Computed values

* Zn2TiO4 in Fd-3m, neutral Ti-on-Zn antisite, 28-atom cell: MS-B86bl net spin moment of the cell 2 μB, largest spin moment on one atom 1.135 μB
* MgSc4Ir2Cu in R-3m, neutral vacant Ir site (VIr), 32-atom supercell: GGA-PBEsol density of states within about 0.4 eV of the Fermi level 0.708 states/eV per atom
* MnAgIn2Se4 in I-42m: PBEsol+DMFT largest lasting moment of a d shell in the paramagnet 4.364 μB, largest instantaneous moment of a d shell 4.415 μB
* FeSi2 in P4/mmm, (101) surface, 9.5 Å film: r2SCAN meta-GGA mean distance to the nearest neighbour 2.275 Å, distance between the film's outermost nuclei 8.051 Å, shortest distance between two atoms 2.233 Å
* Mg2Sc3Hf in P4/mmm, neutral Hf vacancy, 24-atom cell: rev-vdW-DF2 density of states within about 0.4 eV of the Fermi level 1.187 states/eV per atom
* CaMnF6 in C2/m: vdW-DF-cx (remark: doubtful) hole mass (harmonic mean over directions) 6.475 m_e
* CsRbK2Sr4Bi4 in I4mm: GGA-PBEsol volume 46.1 Å³/atom
* Nb4NiInC2 in P-6m2, (11-20) surface, 4.7 Å film: r²SCAN+rVV10 work function 3.97 eV
* Mg2Sc3Pd3 in P6_3/mcm, neutral vacant Sc site (VSc), 32-atom supercell, elemental reference states: PET-MAD-S 1.6 (machine-learned potential) formation energy 2.62 eV
* KBa2O6I in R-3, neutral O vacancy, 30-atom cell: SCAN0 calculated widest gap near the Fermi level 4.439 eV, calculated gap between filled and empty levels 4.439 eV
* RhPdAs in P4/nmm, (100) surface, 7.7 Å film: GGA-PBEsol surface energy 1.46 J/m2
* Au6CuIn2 in P4_2/mnm, (110) face, 12.5 Å thin film: r2SCAN meta-GGA surface energy 0.87 J/m2
* MgTi4InN2 in P-6m2, (11-20) face, 7.6 Å thin film: r²SCAN+D3(BJ)-ATM work function 3.47 eV
* purple plague (AuAl2) in Fm-3m, (311) surface, 16.3 Å film: DFT-LDA work function 4.79 eV
* Y8Al in I4/mmm: PET-OMAD-S (machine-learned potential) formation energy -0.05 eV/atom
* molybdenum disilicide, (101) film, thickness ≈ 12 Å, As substituted for the outermost Si: r2SCAN meta-GGA density of states within about 0.2 eV of the Fermi level 0.186 states/eV per atom
* Zr4CuC2N in R-3m, (11-20) face, 6.6 Å thin film: HSE06 hybrid DFT work function 2.83 eV
* Nb2S in C2/m, (100) face, 6.8 Å thin film: r2SCAN meta-GGA density of states within about 0.2 eV of the Fermi level 0.591 states/eV per atom
* GeSSe, substitutional As impurity at the Se site (AsSe) in a sheet, 8.33% As-doped: optB88-vdW (remark: doubtful) work function 4.36 eV
* MgAgZn2 in I-4m2: r2SCAN meta-GGA density of states within about 0.2 eV of the Fermi level 0.229 states/eV per atom, mean Fermi velocity 11.63 10⁵ m/s
* Mg2Pt6B in Fm-3m, neutral vacant Mg site (VMg), 36-atom supercell: rev-vdW-DF2 density of states within about 0.4 eV of the Fermi level 0.574 states/eV per atom
* TaV5Cr2 in I4/mmm: r2SCAN meta-GGA formation energy 0.07 eV/atom
* ScNi4Cu in F-43m, neutral Cu antisite on the Ni site (CuNi), 24-atom supercell, elemental reference states: r2SCAN meta-GGA formation energy 0.10 eV
* CuAl5 in P4/mmm: r2SCAN meta-GGA lattice constant a 2.787 Å, lattice constant c 11.64 Å